Relaxed structures from a DFT study of interstitial H near the interface of amorphous Al2O3 on β-Ga2O3(-201)

They can include metastable forms and reference structures, such as a clean host or a free molecule. Learned potentials proposed many of the starting structures, and made any amorphous part.

A periodic cell (Al96Ga120HO324, charge +1), relaxed in HSE06:
541
Lattice="10.9108 10.5813 0 -10.2616 10.5813 0 0 0 25.3893" pbc="T T T"
Al 0.46 9.939 0.025
Al 0.784 20.522 0.024
Ga -4.618 8.688 0.112
Ga 5.966 8.688 0.112
Ga 3.669 6.662 0.214
Ga 3.994 17.246 0.21
Ga -0.714 2.261 0.349
Ga -0.39 12.838 0.347
Ga 1.682 4.24 0.437
Ga -2.43 10.729 0.421
Ga 8.157 10.73 0.42
Ga 2.005 14.824 0.428
O 3.368 4.86 0.82
O -5.145 6.949 0.771
O 5.441 6.949 0.774
O 3.692 15.442 0.814
O -2.983 9.081 1.026
O 7.599 9.085 1.03
O 0.982 2.675 1.08
O 0.394 5.519 1.073
O -5.827 9.957 1.103
O 4.76 9.954 1.107
O 1.306 13.258 1.075
O 0.716 16.102 1.065
O -2.199 6.133 1.173
O -0.669 11.051 1.174
O 9.915 11.054 1.175
O -6.383 12.493 1.238
O 4.205 12.492 1.236
O -4.059 14.6 1.158
O 6.53 14.599 1.158
O -1.876 16.719 1.163
O 2.61 7.691 1.296
O -0.101 8.494 1.321
O -8.745 10.431 1.319
O 1.844 10.429 1.319
O -3.614 12.016 1.261
O 6.974 12.015 1.267
O 2.933 18.276 1.289
O 0.22 19.08 1.316
O -1.768 3.386 1.427
O -1.449 13.967 1.416
Ga -4.139 5.894 2.009
Ga -3.815 16.472 2.008
Ga -5.928 14.347 2.079
Ga 4.658 14.348 2.072
Ga 1.035 7.19 2.25
Ga -1.901 8.031 2.185
Ga -7.374 9.282 2.156
Ga 3.211 9.279 2.159
Ga -8.191 12.188 2.229
Ga 2.394 12.187 2.222
Ga 1.358 17.775 2.24
Ga -1.577 18.614 2.179
Ga -5.198 11.378 2.411
Ga 5.391 11.377 2.408
Ga -1.212 4.948 2.485
Ga -2.998 13.484 2.473
Ga 7.592 13.485 2.476
Ga -0.889 15.531 2.469
Ga 0.253 10.111 2.626
Ga 0.577 20.697 2.624
O 4.932 5.319 3.116
O -3.477 7.368 3.143
O 7.111 7.369 3.145
O 5.254 15.899 3.111
O 2.757 3.217 3.158
O 3.082 13.797 3.153
O -0.696 6.716 3.269
O -6.951 10.973 3.296
O 3.636 10.972 3.295
O -4.762 13.111 3.332
O 5.826 13.11 3.332
O -0.373 17.301 3.256
O -2.923 4.632 3.372
O 2.07 6.035 3.439
O -6.304 8.194 3.417
O 4.281 8.194 3.429
O 1.482 8.838 3.417
O -1.338 9.458 3.447
O -2.599 15.222 3.357
O 2.391 16.619 3.427
O 1.801 19.418 3.41
O 0.616 1.084 3.484
O 9.248 9.461 3.45
O -4.138 10.261 3.51
O 6.446 10.265 3.521
O 0.942 11.666 3.478
O -0.069 3.934 3.583
O -1.946 12.353 3.601
O 8.64 12.358 3.617
O 0.252 14.518 3.569
Ga 4.103 17.084 3.942
Ga 3.782 6.499 3.955
Ga -4.605 8.541 4.008
Ga 5.982 8.542 4.005
Ga 1.657 4.36 4.07
Ga -0.262 12.852 4.138
Ga 1.977 14.944 4.053
Ga -0.582 2.269 4.155
Ga -2.475 10.689 4.153
Ga 8.112 10.692 4.154
Ga -0.826 6.874 5.14
Ga 3.512 11.102 5.145
Ga -0.501 17.459 5.122
Ga -3.023 4.755 5.219
Ga -7.065 11.103 5.152
Ga -4.882 13.228 5.189
Ga 5.699 13.232 5.183
Ga -2.699 15.346 5.203
Ga 1.709 19.537 5.246
Ga 1.386 8.951 5.254
O -1.321 5.201 5.74
O 0.855 7.277 5.75
O -7.52 9.437 5.75
O -5.368 11.543 5.715
O 5.209 11.549 5.718
O -0.999 15.793 5.728
O 1.173 17.865 5.742
O 3.07 9.438 5.767
O -3.19 13.666 5.751
O 7.386 13.656 5.783
O 1.502 4.483 5.94
O 3.678 6.606 5.871
O -4.72 8.707 5.895
O 5.869 8.714 5.902
O 1.822 15.07 5.923
O 3.994 17.189 5.856
O -1.644 18.631 5.948
O -0.717 2.382 6.009
O -4.166 5.957 5.955
O -1.968 8.047 5.961
O 0.21 10.159 5.99
O -2.574 10.838 5.996
O 8.002 10.84 6.007
O -8.194 12.29 5.977
O 2.388 12.289 5.974
O -0.392 12.973 5.99
O -6.029 14.418 5.954
O 4.557 14.421 5.952
O -3.844 16.536 5.96
O 0.538 20.745 5.999
Ga 4.855 5.379 6.947
Ga 7.065 7.476 6.946
Ga 4.103 8.348 6.947
Ga -6.485 8.36 6.938
Ga 6.249 10.473 6.935
Ga 5.175 15.98 6.928
Ga 2.23 16.819 6.945
Ga 0.509 1.137 6.99
Ga 2.685 3.25 6.974
Ga -0.296 4.138 6.993
Ga 1.903 6.229 6.96
Ga -3.53 7.492 6.956
Ga -1.354 9.588 6.985
Ga 9.246 9.579 6.976
Ga -4.33 10.486 6.972
Ga 0.815 11.719 6.973
Ga -2.16 12.612 7.012
Ga 8.424 12.599 7.034
Ga 2.993 13.845 6.955
Ga 0.025 14.723 6.978
O 2.848 18.369 7.947
O 0.917 2.902 8
O -1.865 3.566 8.022
O 3.11 5.029 7.992
O 0.348 5.661 8.003
O -5.31 7.134 7.973
O 5.286 7.141 7.985
O 2.532 7.785 7.959
O -3.127 9.233 7.992
O 7.476 9.213 7.981
O -5.874 9.9 7.971
O 4.728 9.916 7.998
O -0.949 11.365 8.002
O 9.621 11.356 8.021
O -3.72 12.033 7.999
O 1.238 13.486 7.987
O -1.534 14.162 8.005
O 3.433 15.615 7.98
O 0.684 16.235 7.994
O 6.828 12 8.054
O -2.498 6.427 8.224
O -0.315 8.524 8.226
O -8.723 10.648 8.23
O 1.846 10.645 8.217
O -6.538 12.776 8.217
O 4.029 12.791 8.205
O -4.367 14.909 8.224
O 6.221 14.93 8.211
O -2.167 17.013 8.232
O 0.006 19.1 8.235
Ga 3.527 11.107 8.726
Ga -3.003 4.769 8.809
Ga -0.805 6.85 8.793
Ga 1.38 8.957 8.774
Ga -7.021 11.09 8.763
Ga -4.857 13.231 8.792
Ga 5.702 13.281 8.758
Ga -2.682 15.346 8.809
Ga -0.46 17.411 8.795
Ga 1.708 19.543 8.778
H 6.022 10.934 9.675
Ga -5.403 7.254 9.839
Ga 5.17 7.252 9.849
Ga 7.517 9.196 9.818
Ga 1.118 13.63 9.843
Ga 3.308 15.741 9.846
Ga 0.805 3.041 9.858
Ga 2.992 5.147 9.861
Ga -3.229 9.363 9.854
Ga -1.057 11.488 9.858
Ga 9.529 11.501 9.876
O 0.314 1.36 10.414
O 2.502 3.468 10.406
O 4.679 5.589 10.439
O 6.871 7.639 10.444
O -3.714 7.683 10.418
O -1.537 9.806 10.411
O 9.093 9.802 10.436
O 0.646 11.938 10.394
O 2.824 14.053 10.385
O 5.005 16.163 10.421
O 6.273 10.513 10.508
O -0.352 4.241 10.631
O -6.562 8.433 10.626
O 4.019 8.44 10.641
O 1.274 9.095 10.636
O -4.387 10.567 10.618
O -7.13 11.213 10.626
O 3.503 11.21 10.604
O -2.21 12.683 10.64
O 5.634 13.308 10.64
O -0.034 14.815 10.636
O 1.601 19.663 10.64
O -3.112 4.884 10.679
O 1.838 6.335 10.665
O -0.907 6.989 10.663
O 8.374 12.695 10.664
O -4.955 13.351 10.657
O -2.774 15.462 10.679
O 2.164 16.918 10.672
O -0.578 17.565 10.663
Ga -5.933 9.984 11.628
Ga -8.892 10.861 11.631
Ga 1.661 10.865 11.627
Ga -3.773 12.105 11.649
Ga 3.863 12.998 11.632
Ga -1.886 3.678 11.658
Ga 0.271 5.768 11.686
Ga -2.689 6.643 11.714
Ga 2.449 7.859 11.664
Ga -0.501 8.738 11.668
Ga 4.571 9.97 11.691
Ga -6.719 12.993 11.668
Ga -1.584 14.222 11.658
Ga -4.553 15.105 11.713
Ga 6.026 15.145 11.712
Ga 0.599 16.336 11.69
Ga -2.347 17.181 11.739
Ga 2.802 18.451 11.666
Ga -0.135 19.301 11.694
Ga 6.845 12.217 11.753
O 0.117 10.293 12.621
O -8.273 12.397 12.631
O 2.329 12.388 12.611
O 4.464 14.531 12.643
O 0.458 20.872 12.63
O -4.259 6.081 12.701
O -2.057 8.183 12.663
O -7.701 9.607 12.672
O 2.87 9.621 12.676
O 5.097 11.721 12.688
O -5.525 11.757 12.716
O -3.321 13.878 12.74
O -6.13 14.548 12.658
O -3.931 16.648 12.706
O -1.727 18.758 12.651
O -0.868 2.585 12.837
O -1.463 5.419 12.769
O 0.692 7.545 12.786
O -4.896 8.915 12.838
O 5.713 8.922 12.789
O -2.736 11.029 12.841
O 7.857 11.014 12.804
O -0.53 13.154 12.83
O 7.249 13.893 12.756
O 1.641 15.248 12.848
O -1.125 15.994 12.78
O 1.021 18.112 12.798
O 1.306 4.684 12.855
O 3.802 17.416 12.949
O 3.472 6.856 12.954
Ga 9.556 11.483 13.349
Ga 0.83 3.006 13.394
Ga 7.388 9.347 13.427
Ga -3.216 9.358 13.425
Ga -1.043 11.486 13.358
Ga 1.162 13.574 13.391
Ga 2.975 5.156 13.461
Ga -5.42 7.282 13.476
Ga 5.175 7.282 13.453
Ga 3.304 15.723 13.457
Al -7.789 9.735 14.442
Al 2.789 9.733 14.453
Al -5.59 11.793 14.522
Al 5.003 11.783 14.52
Al -3.368 13.961 14.54
Al -1.44 5.504 14.598
Al 0.562 7.649 14.607
Al 7.222 13.972 14.568
Al -1.108 16.072 14.607
Al 0.896 18.223 14.617
O 4.457 10.143 14.911
O -6.133 10.155 14.94
O -3.962 12.341 14.998
O 6.632 12.337 14.975
O -2.027 3.884 15.067
O 0.194 5.981 15.112
O -8.962 10.83 15.143
O 1.625 10.833 15.141
O -1.707 14.455 15.071
O 0.527 16.553 15.117
O 0.742 2.91 15.218
O 2.162 8.24 15.165
O -1.172 11.565 15.19
O 9.409 11.554 15.178
O 1.072 13.49 15.214
O -4.587 15.112 15.21
O 5.999 15.117 15.22
O 2.494 18.823 15.166
O 2.886 5.047 15.266
O -2.567 6.681 15.316
O -5.242 7.379 15.315
O 5.362 7.385 15.293
O -3.317 9.494 15.262
O 7.272 9.496 15.253
O 3.213 15.616 15.261
O -2.234 17.259 15.313
O -0.599 8.761 15.404
O -6.731 12.892 15.361
O 3.863 12.883 15.352
O -0.272 19.339 15.405
Al -4.143 6.084 15.933
Al -3.815 16.652 15.911
Al -8.401 12.294 16.009
Al 2.182 12.294 16.012
Al -2.955 11.261 16.122
Al 7.638 11.265 16.117
Al -6.195 14.48 16.108
Al 4.392 14.476 16.11
Al -0.934 2.743 16.213
Al -5.019 9.06 16.171
Al 5.571 9.056 16.165
Al -0.092 10.36 16.184
Al 10.508 10.361 16.171
Al -0.614 13.314 16.212
Al -2.125 8.3 16.434
Al 8.466 8.297 16.437
Al 1.372 5.164 16.452
Al 1.697 15.74 16.451
Al 2.336 8.319 16.974
O 5.958 10.718 17.035
O 8.291 12.862 17.031
Al 2.665 18.901 16.974
O 0.106 1.378 17.119
O -4.62 10.711 17.059
O 0.437 11.96 17.121
O -2.289 12.847 17.054
O -0.091 4.177 17.184
O 3.951 9.054 17.242
O -1.865 10.211 17.24
O 8.714 10.216 17.241
O 0.234 14.752 17.182
O 1.501 6.792 17.346
O -3.834 8.078 17.34
O 6.753 8.09 17.337
O -6.635 9.053 17.257
O 1.829 17.371 17.343
O 2.666 4.19 17.433
O -3.653 5.252 17.397
O 2.992 14.765 17.43
O -3.329 15.837 17.388
O 1.364 20.05 17.45
O 1.04 9.47 17.451
O -7.659 11.617 17.546
O 2.93 11.616 17.544
O -1.277 7.194 17.708
O -5.163 14.105 17.669
O 5.424 14.099 17.67
O -0.952 17.776 17.708
Al -6.17 10.723 17.916
Al 4.418 10.722 17.91
Al -3.285 13.986 18.083
Al 7.304 13.987 18.083
Al -9.187 11.016 18.286
Al 1.402 11.016 18.287
Al -2.375 5.945 18.366
Al -2.054 16.526 18.362
Al 3.818 4.12 18.733
Al 0.326 7.415 18.697
Al 4.144 14.698 18.732
Al 0.653 17.996 18.695
Al -2.474 11.113 18.828
Al 8.115 11.103 18.832
Al -0.366 4.104 18.916
Al -0.045 14.685 18.913
O -2.118 4.252 18.97
O -1.796 14.837 18.968
Al -3.959 8.266 19.116
Al 6.625 8.264 19.114
O -3.637 12.496 19.162
O 6.955 12.49 19.155
O 0.11 5.744 19.559
O 2.106 7.908 19.619
O 0.436 16.324 19.556
O 2.431 18.487 19.618
O 4.171 5.564 19.671
O -3.106 6.801 19.724
O -5.663 8.339 19.711
O 4.92 8.34 19.706
O -3.041 9.626 19.708
O 7.544 9.622 19.711
O -5.896 11.023 19.663
O 4.695 11.021 19.657
O 4.496 16.144 19.668
O -2.785 17.381 19.721
O 0.458 2.871 19.858
O -0.282 8.584 19.923
O -1.126 11.264 19.898
O 9.46 11.261 19.901
O 0.782 13.453 19.857
O 0.043 19.164 19.922
O -9.104 10.757 19.954
O 1.485 10.758 19.955
O -6.78 13.519 20
O 3.807 13.516 19.999
Al 3.606 7.177 20.122
Al 3.932 17.758 20.12
Al -5.047 12.646 20.278
Al 5.543 12.644 20.273
Al 1.933 3.064 20.82
Al 1.23 9.107 20.842
Al -6.174 9.711 20.793
Al 4.411 9.712 20.791
Al 2.257 13.645 20.817
Al 1.556 19.686 20.841
Al -0.065 1.272 20.908
Al -1.528 9.6 20.869
Al 9.06 9.597 20.871
Al 0.258 11.854 20.907
O -4.458 14.297 20.973
O 6.13 14.296 20.966
Al 5.024 5.296 21.346
Al 0.318 5.814 21.309
Al 5.35 15.877 21.342
Al 0.643 16.394 21.305
Al -2.603 6.491 21.399
Al -2.28 17.071 21.396
O 1.658 4.654 21.669
O 1.984 15.235 21.665
O -1.352 5.23 21.84
O -6.497 6.86 21.801
O 4.089 6.863 21.803
O -7.675 9.423 21.761
O 2.912 9.424 21.761
O -1.029 15.811 21.836
O -1.939 8.024 21.922
O 0.011 10.237 21.92
O -1.615 18.605 21.92
O 0.336 20.816 21.921
O 1.561 1.824 21.956
O 0.902 7.312 22.003
O -4.857 12.051 21.973
O 5.731 12.051 21.968
O 1.885 12.405 21.954
O 1.226 17.893 21.999
O -4.183 6.237 22.076
O 6.404 6.239 22.076
O -5.051 9.318 22.084
O 5.536 9.318 22.081
O -1.099 2.204 22.245
O -0.775 12.785 22.243
O -2.444 10.531 22.331
O 8.142 10.529 22.333
Al -4.106 10.645 22.75
Al 6.48 10.644 22.749
O 4.282 4.405 22.767
Al -5.106 7.644 22.821
Al 5.48 7.645 22.822
Al -4.661 13.712 22.761
Al 5.926 13.71 22.757
O 4.607 14.984 22.762
Al -1.703 3.73 22.906
Al -1.38 14.311 22.903
Al 2.641 4.757 23.168
Al -1.002 11.222 23.216
Al 9.585 11.222 23.217
Al 2.967 15.339 23.163
O -3.402 3.692 23.49
O -3.077 14.273 23.493
Al -7.487 9.408 23.551
Al 3.099 9.408 23.551
Al 1.728 1.719 23.678
Al 0.972 7.368 23.733
Al -1.964 8.299 23.667
Al 2.052 12.301 23.675
Al 1.297 17.95 23.729
Al -1.64 18.883 23.664
O -3.673 7.97 23.984
O 6.914 7.973 23.984
O 2.047 3.409 24.149
O -7.217 11.111 24.1
O 3.369 11.111 24.099
O 2.374 13.99 24.144
O 2.19 6.131 24.215
O -0.727 7.042 24.243
O -6.325 8.156 24.183
O 4.263 8.159 24.185
O 2.513 16.711 24.211
O -0.403 17.628 24.238
O 1.524 8.947 24.264
O 1.848 19.53 24.262
O 0.231 1.027 24.362
O -0.852 4.148 24.42
O -1.171 9.726 24.406
O 9.412 9.728 24.408
O 0.557 11.607 24.361
O -4.998 12.994 24.407
O 5.588 12.994 24.404
O -0.525 14.732 24.412
O -4.401 10.496 24.502
O 6.183 10.497 24.501
O -2.006 12.25 24.684
O 8.579 12.254 24.687
Al -5.781 11.55 25.143
Al 4.804 11.551 25.14
Al -3.451 13.453 25.145
Al 7.135 13.455 25.142
Al -1.008 5.661 25.303
Al -0.685 16.245 25.294
